Crystal, Space group, Method, Bulk modulus [GPa]
intermetallic Zr4PdHg, P4/mmm, BEEF-vdW, 108